Computed values

Within GGA-PBEsol, polar o-HfO2 co-doped with cation-site La (6.25%) and anion-site F (3.12%) (fully relaxed at zero stress, one Hf30La2O62F2 special quasirandom structure, uniform switching path that exchanges the polar and spacer layers) (remark: not checked against measurements) is found to have a barrier height for polarization switching of 78.1 meV per formula unit, an energy of the switched state referenced to the as-built state, dopants staying on the same sites of 31.8 meV per formula unit and a spontaneous polarization P_s (half the switched charge along c) of 49.3 μC/cm2.
Within ωB97X-D3(BJ), gaseous i-C3F7OCH3 (name: heptafluoroisopropyl methyl ether) is found to have a r(C–H) of 1.099 angstrom, a shortest distance between bonded carbon and oxygen atoms of 1.358 angstrom, a r_max(C–O) of 1.436 angstrom, a shortest distance between bonded carbon and fluorine atoms of 1.340 angstrom, a r_max(C–F) of 1.376 angstrom and a d(C–C) of 1.562 angstrom.